Simulation summary

AgMnF4 (I4_1md) was studied in r2SCAN+U, where its silver 4d occupation number per atom equals 9.9, its barycentre of the filled part of the Ag 4d band referenced to the valence band edge E<sub>v</sub> equals -1.13 eV, its manganese 3d occupation number per atom equals 4.8, its barycentre of the filled part of the Mn 3d band referenced to the valence band edge E<sub>v</sub> equals -4.36 eV, its fluorine 2p occupation number per atom equals 5.7 and its barycentre of the filled part of the F 2p band referenced to the valence band edge E<sub>v</sub> equals -4.66 eV.
Within r2SCAN, NiRh<sub>3</sub>As<sub>2</sub> (Ibam) is found to have a 400–700 nm absorption cross section per volume of a sphere in water in the small-particle limit of 12 μm²/μm³ and a 700–1350 nm absorption cross section per volume of a sphere in water in the small-particle limit of 4.1 μm²/μm³.
Co<sub>3</sub>V(PO<sub>4</sub>)<sub>4</sub> (Pm) was studied in r2SCAN+U, where its ∂E<sub>g</sub>/∂p equals 4.1 meV/GPa, its calculated volume deformation potential of the band gap a<sub>V</sub> equals -0.27 eV, its calculated a<sub>V</sub> (lowest direct gap) equals 0.52 eV, its logarithmic derivative of the magnetic moment with respect to volume equals 0.04 and its bulk modulus B equals 65.9 GPa.
Within r2SCAN, Na<sub>2</sub>Tl<sub>2</sub>PdO<sub>6</sub> (C2/m) is found to have a volume per atom of 13.9 Å3/atom.